With r²SCAN-D4//ωB97X-D3(BJ), we obtain for the gas-phase protolysis Pt(CH3)3Cp + CH3SH → Pt(CH3S)(CH3)2Cp + CH4 (remark: the same calculation in ωB97M-V missed its lab check on transition metals' reaction enthalpies) an enthalpy of reaction at 298 K of -73.8 kJ/mol.

With ωB97M-V//r²SCAN+rVV10, we obtain for SiH2(NEt2)2 adsorbed on bare wurtzite ZnO(10-10) (coverage 0.54 per nm², intact) (remark: not checked against measurements; partly dissociated, with a bond stretched by over 18%) an adsorption energy E_ads (negative = exothermic) of -3.12 eV.

Calculations on an F atom (bonded to 2 Ti of the surface) of reacted NF3 (split into NO (with O from the slab, with no bond to the surface) and 3 × F (on Ti)) on OH-terminated anatase TiO2(001) (4.7 terminal OH nm⁻²) (coverage 0.78 per nm²) with r²SCAN on r²SCAN+rVV10 geometries (remark: the real surface's full reconstruction is left out; other products may be lower) yield a Bader atomic charge q(F) in the electronic ground state of -0.73 e, a Bader charge on core-ionised F, counting the hole's positive charge of -0.01 e and a core-hole-induced increase in the adsorbate's Bader electron count (overestimates CT) of 0.27.

With r²SCAN+rVV10, we obtain for the 7-cation-layer free-standing (0001) slab of hexagonal wurtzite GaN (P63mc) (2×2 cell, with 3 × (OH⁻ added on the positive face and H⁺ added on the negative face), doped with 1 In for Ga per 35 Å² cell, dopants in the outermost cation layer at the polarization's negative face) (remark: not checked against measurements) an average ECN of In of 4.0, an average bond length around indium of 2.084 Å, an average net Bader charge per In atom of 1.58 e and an average change in host bond vectors far from the dopant sites of 0.00 Å.

Calculations on interstitial oxygen near the interface between amorphous Hf0.5Zr0.5O2 and the underlying amorphous SiO2 (1.2 Å into the amorphous Hf0.5Zr0.5O2 from interface 1, bonded to 3 Zr at charge +1, bonded to 3 Zr at charge -2) with DFT-HSE06 (remark: one site in one model; shallow levels aren't counted; includes a wider rearrangement of the stack; the defect moves or rebonds away from this site) yield a thermodynamically stable charge state with E_F at the valence band maximum of amorphous Hf0.5Zr0.5O2 of 1 e and a defect charge state with the Fermi level at the conduction band edge of amorphous Hf0.5Zr0.5O2 of -2 e.

With r²SCAN+rVV10, we obtain for the band of the O-H stretch of weakly hydrogen-bonded OH bonded to two Ir (one mode per cell) at the reacting site after the step RuCp2 → C10H9Ru* + H* (RuCp2 dissociates at a C-H bond of a ring) on (2×2)-O/Ir(111), 0.25 ML in fcc hollow sites (1.0 nm² cell) (remark: the product may have lower forms) an average interatomic distance in the bonds that stretch of 0.989 Å, a Cartesian force constant of the bonded pair projected onto the bond axis of 36.4 eV/Å² and a hydrogen-bond length from H to the metal atom Ru of 2.450 Å.

With HSE06//r²SCAN+rVV10, we obtain for the reaction 1/2 F2(g) → F(surface) on initially bare Si(111), with adatoms and rest atoms (2×2), after adsorbing 2.6 F per nm² (1.53 nm² cell) (remark: r2SCAN+rVV10 missed its lab check on metals; a rebuilt layer, which a real surface needn't reach) a ΔE_r averaged over coverage from 0 to this value of -4.91 eV and a mean differential reaction energy over the coverage step from 1.3 per nm² to this coverage of -5.05 eV.

With PW6B95-D3(BJ)//ωB97X-D3(BJ), we obtain for the reaction WOF4(g) + SiH2Cl2(g) → WO(SiHCl2)F3(g) + HF(g) (remark: not checked against measurements) an enthalpy of reaction at 298 K of 124.4 kJ/mol.

Calculations on the reaction B-O + H2S → B-SH + H-O of one molecule with one B-O bond in Si28B6P4O75 model of BPSG with three B and two P for every 14 Si (at one 1.37 Å bond picked for a low transition state, with the attacked B bonded to 3 O, and the leaving O to 1 B and 1 Si at an angle of 127° to the bond) with rev-vdW-DF2 on r²SCAN+rVV10 geometries (remark: not checked against measurements; the glass is a bond-switching model) yield a ΔE(free molecule + empty glass → pre-reaction complex) of -0.08 eV.

Calculations on a Ga atom (bonded to 4 O; 2.87 Å from the defect) at interstitial H (charge -1; as a hydroxyl; nearest metals Zn at 2.4 Å, Zn at 2.5 Å, In at 2.6 Å, Ga at 2.9 Å and Ga at 3.3 Å) in amorphous mixed oxide of indium, gallium and zinc in the atomic proportions 2:3:1 with DFT-r2SCAN (remark: such values missed their lab check; a learned potential made the glass; metals trap two of the electrons, and in HSE06 such forms are almost never as stable as charge +1; includes a lasting rearrangement of the glass) yield a ⁷¹Ga quadrupolar coupling constant C_Q of 19.4 MHz and a quadrupolar asymmetry parameter η_Q of 0.21.

Calculations on a shorted capacitor of polar (Pca21) Hf0.5Zr0.5O2 (001) on Ti-ended TiN(111) and under Mo(110) (8 cation planes thick, ordered alloy, rock-salt TiN and bcc Mo strained to fit the film, abrupt single-domain model, polarization counted from cubic fluorite, polarized away from the top interface, at the interface that the polarization points away from) with r²SCAN+rVV10 (remark: not checked against measurements; the film became distorted at an interface) yield an areal density of contacts between hafnium in the film and molybdenum in the electrode of 13.9 per nm², a shortest distance from a film hafnium atom to an electrode molybdenum atom of 2.93 Å and an average Hf–Mo contact length (Hf in the film, Mo in the electrode) of 3.44 Å.

Calculations on Hf on Al's site next to Ti on Al's site in wurtzite AlN (space group P63mc) (charge +1, spin 1/2, about Cs symmetry, nucleus: Al with 4 N at 1.86 to 1.89 Å, 3.24 Å from the atom with the most spin, mean of 2 alike) with PBEsol on HSE06 geometries (remark: the isotropic part lacks core polarization) yield an isotropic hyperfine parameter a for ²⁷Al of 7.12 MHz and an axial part b of the aluminum-27 hyperfine interaction (A∥ = A_iso + 2b) of 0.95 MHz.

Calculations on B on Ga's site next to a vacancy of Ga in zinc-blende GaAs (space group F-43m) (charge -1, Cs symmetry, local vibrational mode: the 2nd highest of 3) with DFT-r2SCAN yield a Δω_harm (¹¹B→¹⁰B at defect B) of 21.6 cm^-1.

With DFT-HSE06, we obtain for C on Si's site next to interstitial K in α-quartz SiO2 (space group P3221) (charge 0, spin 1/2, about C1 symmetry, nucleus: Si with 4 O at 1.60 to 1.64 Å, 2.67 Å from the atom with the most spin) (remark: the isotropic part lacks core polarization) a ²⁹Si a_iso of -13.9 MHz and a silicon-29 dipolar hyperfine coupling constant (A∥ − A_iso)/2 of -1.86 MHz.

With HSE06 on r²SCAN geometries, we obtain for an O atom (bonded to 3 Ga; 3.21 Å from the defect) at an O vacancy (charge +2; the missing O was bonded to 3 Ga; nearest metals Ga at 1.7 Å, Ga at 2.4 Å, Ga at 2.7 Å, Ga at 2.9 Å and Ga at 3.2 Å) in Ga-Zn-O in the amorphous phase (Ga:Zn at. ratio 5:1) (remark: such values missed their lab check; a learned potential made the glass) a ¹⁷O quadrupolar coupling constant C_Q of 5.18 MHz.

With harmonic transition-state theory on optB88-vdW//rev-vdW-DF2, we obtain for the reaction AlCpCl* → AlCl* + (Cp)* on Al/Cu-terminated η2-CuAl(001) (axes b < c < a) (remark: the same calculation in rev-vdW-DF2 missed its lab check on barriers) a lg(k_fwd/s⁻¹) at 200 °C of 9.3, a lg(k_fwd/s⁻¹) at 300 °C of 9.7, a lg(k_fwd/s⁻¹) at 400 °C of 10.1 and a log10 of the reverse rate constant in s⁻¹ at 300 °C, per site at unit coverages of 6.8.

With HISS, we obtain for O-site C near the a-SiO2/a-InGaZnO4 interface (2.5 Å into the amorphous InGaZnO4 from interface 2) (remark: one site in one model; one charge is only metastable; the glass itself may hold the carrier; includes a wider rearrangement of the stack; an unsure charge correction; its depth differs with its charge; the same calculation in HSE06 missed its lab check) an ε(+4/+3) − E_VBM, a-InGaZnO4 of 4.19 eV.

With r²SCAN+rVV10, we obtain for the reaction P-O + H2S → P-SH + H-O of one molecule with one P-O bond in P-doped amorphous SiO2 (PSG) with eight Si atoms for every P atom (simulation cell Si32P4O74) (at one 1.59 Å bond picked for a low transition state and for a low product, with the attacked P bonded to 4 O, and the leaving O to 1 P and 1 Si at an angle of 136° to the bond, in the product) (remark: the glass is a bond-switching model) a P–O distance (attacked atom to leaving atom) of 3.08 Å, a separation between the P under attack and the incoming molecule's S of 2.06 Å, a distance between the S of the molecule and the transferred H of 4.48 Å and a distance of the transferred hydrogen atom from the leaving oxygen atom of 0.98 Å.

With PBEsol on HSE06 geometries, we obtain for N on B's site next to a vacancy of B in h-BN (space group P63/mmc) (at the measured lattice, charge -2, spin 1/2, about C1 symmetry, nucleus: B with 3 N at 1.43 to 1.48 Å, 2.39 Å from the atom with the most spin) an isotropic ¹¹B hyperfine coupling constant of -0.45 MHz, an axial part b of the boron-11 hyperfine tensor (where A∥ = a + 2b) of 5.70 MHz, a nuclear quadrupole coupling constant of ¹¹B of 2.84 MHz and a spin density integrated over the atom's Voronoi cell of 0.093 electrons.

Calculations on Cl at the C position neighboring Ti at the Si position in 4H-carborundum (space group No. 186) (4H polytype, charge +3, on the C site with 4 Si at 1.89 Å and the Si site with 4 C at 1.88 to 1.89 Å, atom: C with 3 Si at 1.85 to 1.89 Å and 1 Ti at 1.96 Å, 2.0 Å from the defect) with r²SCAN ΔSCF (remark: such values missed their lab check) yield a C 1s XPS chemical shift vs. the equivalent site in the defect-free crystal of 0.62 eV, a C 1s BE shift referenced to the mean over C sites in the pristine host of 0.59 eV, an initial-state contribution to the C 1s core-level shift relative to the same site in the perfect crystal of 0.84 eV and a final-state contribution to the C 1s core-level shift relative to the same site in the perfect crystal of -0.22 eV.

Calculations on the gas-phase protolysis Sc(MeCp)3 + HI → Sc(MeCp)2I + MeCpH (MeCpH: 1-methylcyclopentadiene) with PW6B95-D3(BJ)//ωB97X-D3(BJ) (remark: the same calculation in ωB97M-V missed its lab check on transition metals' reaction enthalpies) yield an enthalpy of reaction at 298 K of -90.8 kJ/mol.

With r²SCAN+rVV10//rev-vdW-DF2, we obtain for Rh(CH3C(O)CHC(CH2)O)(C2H4)2 adsorbed on Rh(100) (remark: the same calculation in rev-vdW-DF2 missed its lab check; some starts fell apart, so it may be short-lived) a formation energy (reference phases: Rh(s), CH4(g), H2O(g), H2(g)) of 7.44 eV.

Calculations on Mg substituting for Hf at the 180° domain wall on (100) in ferroelectric orthorhombic (Pca2_1) HfO2 (with the tetragonal pattern kept and the polar layers in register, charge -2, defect at (0, 0, 0) of the non-polar parent's cell, one defect per 51 Å² of wall) with r²SCAN on r²SCAN+rVV10 geometries (remark: not checked against measurements; the fixed cell favours places midway through a step; uncorrected for its images' field, which can attract the wall) yield a defect–wall interaction energy, with attraction counted as positive of 0.014 eV.

With rev-vdW-DF2, we obtain for Si2H6* → SiH3SiH2* + H* on Cl-precovered, Si-terminated tetragonal MoSi2(112) (4.8 Cl/nm²) (1.24 nm² cell) (remark: this method missed its lab check on clean surfaces' barriers; the surface itself rearranges; the layer rearranges into a higher form than its reference, and a lower one may exist; only an estimate, as no saddle converged) an E_TS − E_IS, with the adsorbed reactant as initial state of 0.34 eV, an activation barrier for the back reaction starting from separately adsorbed products of 0.71 eV and a transition-state energy relative to that on the clean surface, both referenced to the gas phase of -0.02 eV.

With LAK on r²SCAN geometries, we obtain for a Ga atom (bonded to 4 O; 1.98 Å from the defect) at an O vacancy (charge 0; the missing O was bonded to 2 Ga and 1 Zn; nearest metals Ga at 1.4 Å, Zn at 1.8 Å, Ga at 2.0 Å, Zn at 3.1 Å and Zn at 3.2 Å) in Ga-Zn-O in the amorphous phase (Ga:Zn at. ratio 1:1) (remark: such values missed their lab check; a learned potential made the glass) a ⁷¹Ga quadrupolar coupling constant C_Q of 29.5 MHz.

Calculations on CH3 adsorbed on Ru(0001) precovered with 3.1 Me-amd per nm² (1.59 nm² cell, Me-amd: N,N'-dimethylacetamidinate) with rev-vdW-DF2 yield a shortest C–Ru bond length between adsorbate and surface of 2.25 Å and a maximum C-H bond length within the adsorbate of 1.13 Å.

With r²SCAN+rVV10, we obtain for the band of the Ga-O stretch of OH bonded to Ga (one mode per cell) at the reacting site after the step O-SiH2(NHtBu)* + H2O → O-SiH2(OH)* + tBuNH2 (earlier: SiH2(NHtBu)2 binds at O-H and loses NHtBu as tBuNH2) on amorphous InGaZnO4 slab bearing 6.9 OH per square nanometer of surface (1.2 nm² cell) (remark: not checked against measurements; one small patch, and a learned potential made the glass; the product may have lower forms) an I_IR per cell (E ⊥ surface) of 8.8 km/mol.

With binary-encounter-Bethe (BEB) theory on G0W0 levels//ωB97X-D3(BJ), we obtain for gaseous IrOCl2 (name: dichlorooxoiridium) (remark: not checked against measurements) a total electron-impact ionization cross section at 10 eV of 0.00830 Å², a total electron-impact ionization cross section at 12 eV of 0.430 Å², a total electron-impact ionization cross section at 15 eV of 1.86 Å², a total electron-impact ionization cross section at 20 eV of 5.02 Å², a total electron-impact ionization cross section at 30 eV of 9.29 Å² and a total electron-impact ionization cross section at 50 eV of 12.8 Å².

Calculations on a surface O atom (bonded to 2 Hf; accepting an H bond from N; 0.9 Å below the adsorbate-free surface's top heavy atom) beside reacted Hf(NMe2)4 (turned into C8H25HfN4 (with H from the slab, on N and O)) on monoclinic HfO2(001) after amination, with bridge-bonded NH2 at 3.8 nm⁻² and bridge-bonded OH at 3.8 nm⁻² (coverage 0.95 per nm²) with r²SCAN on r²SCAN+rVV10 geometries (remark: the surface is metastable, as it has a lower form; other products may be lower) yield a Bader atomic charge q(O) in the electronic ground state of -1.29 e and a Bader charge on core-ionised O, counting the hole's positive charge of -0.78 e.

Calculations on a Si dangling bond (backed by two Si and one Ge, a model of the Pb1 centre) near the interface of SiO2 on Si0.75Ge0.25(001) coherently strained to Si (1.0 Å into the Si0.75Ge0.25 from interface 1, total charge 0, reaction: Si-H → H in one of that atom's back bonds) with DFT-r2SCAN (remark: one path at one site in one model; only H's modes are counted, with one too many at the saddle; the same calculation in HSE06 missed its lab check) yield a change in forward barrier height due to zero-point energy, for hydrogen of -0.018 eV, a forward-barrier shift from zero-point motion with deuterium of -0.013 eV, a zero-point shift of the backward barrier, protium of -0.010 eV, a ΔZPE‡_rev (D) of -0.007 eV, a ZPE correction to ΔE_rxn with ordinary hydrogen (protium) of -0.009 eV and a reaction ZPE change, products minus reactants, with D of -0.006 eV.

Calculations on the O self-interstitial in beta-gallium sesquioxide (space group No. 12) (net spin 1 μB at charge +1 and 0 μB at charge 0) with DD-r²SCAN (remark: the host also self-traps holes; such barriers missed their lab check, and real ones can be far lower) yield a Marcus barrier for hole capture in charge state 0 of 0.02 eV.

Calculations on a near-interface Si vacancy, Hf0.5Zr0.5O2/SiO2 on (001) Si (1.7 Å into the Si from interface 1, the upper (001) face of Si against SiO2, at a site bonded to 4 Si) with HISS (remark: one site in one model; shallow levels aren't counted; a nearby site is lower; a lower state of another sort isn't counted; the defect moves or rebonds away from this site; includes a wider rearrangement of the stack) yield a thermodynamically stable charge state with the Fermi level at the Si valence band maximum of 2 e and a stable charge q with the Fermi energy at the bottom of the Si conduction band of 0.00 e.